GFN1-xTB (tight binding) run on wurtzite boron nitride, -0.75% biaxial strain in the (0001) plane finished: lowest optical-branch frequency at the BZ center (negative for an imaginary mode) = 457.4 cm-1
DFT-r2SCAN run on NbAl3 (Cmmm) finished: lowest optical-branch frequency at the BZ center (negative for an imaginary mode) = 47.85 cm-1
DFT-PBE run on Cd2HgS3 (P3m1), +1% biaxial strain in the (0001) plane finished: lowest optical-branch frequency at the BZ center (negative for an imaginary mode) = 26.50 cm-1
DFT-PBE run on Co2NiSi6 (cobalt nickel silicide) (I4/mmm, No. 139), -1.2% biaxial strain in the (001) plane finished: lowest optical-branch frequency at the BZ center (negative for an imaginary mode) = 153.0 cm-1